First-principles data

| Compound | Symmetry | Functional | Valence spin splitting [meV] | Valence spin splitting coefficient α [eV Å] | Conduction spin splitting [meV] | Conduction spin splitting coefficient α [eV Å] |
|---|---|---|---|---|---|---|
| SrCaAs2O7 | P-1 | r²SCAN with spin–orbit coupling | 0.00 | 0.00 | 0.00 | 0.00 |